[rev-vdW-DF2] TiSnNbS6 in P-31c, No. 163: volume = 20.9 Å³ per atom
[GGA-PBEsol] CrCu3 in Pmmn, No. 59, (001)-plane biaxial strain: -2%: volume = 11.9 Å³ per atom
[MACE-MPA-0 (machine-learned potential)] VTiTaGe3 in Imm2, No. 44, at a pressure of 5 GPa: volume = 16.2 Å³ per atom
[GGA-PBEsol] Cu2ZnGeS2Se2 in P1: volume = 19.8 Å³ per atom